Sr2SbSnP in P-1, no. 2, Cd(Sb), site fraction 1/6 by TM => calculated E_gap (HOMO-LUMO) 0.000 eV
CdHg2Te3 in Pm, Zn substituting for Cd (site 1 of 2), 1 in 4 by PBEsol => calculated E_gap (HOMO-LUMO) 0.000 eV
B1 YN by LDA => calculated E_gap (HOMO-LUMO) 0.070 eV
ZnCu2O4 in I41/amd, no. 141, Ga(Zn), site fraction 1/4 by AK13 (remark: not the ground state) => calculated E_gap (HOMO-LUMO) 0.000 eV
stannite-type SnCdCu2Te4 by r2SCAN50 => calculated E_gap (HOMO-LUMO) 2.803 eV
Tl2CaO4 in Cmcm, no. 63, Pb(Tl), site fraction 1/12 by BEEF-vdW => calculated E_gap (HOMO-LUMO) 0.000 eV
Al5In2As6Sb in R3m, no. 160, Si(As) (site 3 of 6), x_Si = 4.17% by HSE06 => calculated E_gap (HOMO-LUMO) 0.000 eV
ordered HgS0.75Se0.25 in P3m1, no. 156, neutral S(Se) (site 2 of 2), 48 atoms per supercell by r2SCAN => calculated E_gap (HOMO-LUMO) 0.000 eV